Simulation summary

Calculations on HfPtS4 (space group P-3m1) with PBEsol on HSE06 bands + spin-orbit coupling yield an isotropically averaged electron mobility μe at room temperature of 27.31 cm2/V·s, a basal-plane component of the electron mobility tensor at room temperature of 38.72 cm2/V·s and a μe,∥c (300 K) of 4.495 cm2/V·s.